Calculated properties

compound, symmetry, theory, result
Li2Cu2F7, Cc, r2SCAN meta-GGA, density ρ 3.59 g/cm^3; cohesive energy per atom 3.79 eV/atom
CaHf2O2, R-3m, r2SCAN meta-GGA, density ρ 9.83 g/cm^3; energy above the convex hull of competing phases 88 meV per atom; cohesive energy per atom 6.49 eV/atom; density of states at the Fermi energy 0.17 per eV per atom